Calculated properties

According to transition-state theory on rev-vdW-DF2//r2SCAN+rVV10 (no better than guessing on published processes), the initial uptake of MoOCl4 after the inhibitor (dimethylamino)trimethylsilane (100 Pa; a full layer wherever it stays) on bare TiN(100) vs. amorphous SiO2 (4.1 OH nm⁻²) (precursor gas at 10 Pa) (remark: this method missed its lab check on sticking probabilities; first steps on ideal surfaces, not a film's selectivity; one patch of a glass that a learned potential made; the slab has a lower form; this approach missed its lab check on selectivity) has a decimal log of the ratio of uptake rates on TiN(100) and on SiO2 at 250 °C of 20.2.